At the rVV10 level, an atomically thin sheet of orthorhombic Sn2CdS3 (#44) (1-layer) shows a calculated smallest direct gap of 1.263 eV.
At the r²SCAN level, the (100) facet of orthorhombic Cd2STe (#31) (13.1 Å slab) shows a calculated smallest direct gap of 1.771 eV.
According to rev-vdW-DF2, a sheet of InSiS3 (C2/m) (1 layer) has a calculated smallest direct gap of 1.392 eV.
At the HSE06 level, the (010) facet of monoclinic ZrTl2Se3 (#11) (6.0 Å slab) shows a calculated smallest direct gap of 2.150 eV.
According to r2SCAN+D4, the (010) surface of Cd3SSeTe (Cc) (11.3 Å film) has a calculated smallest direct gap of 1.625 eV.
According to MGGAC, the (100) facet of orthorhombic Ga3NPAs (#44) (3.7 Å slab) has a calculated smallest direct gap of 1.199 eV.
At the LDA level, a (001) slab of AgRbS3 (~10 Å thick, indexed on the ordered crystal's axes, outermost S replaced by Te) shows a calculated smallest direct gap of 1.274 eV.
According to HSE06, the (010) surface of AgCdGaTe3 (Cm) (4.4 Å film) has a calculated smallest direct gap of 2.561 eV.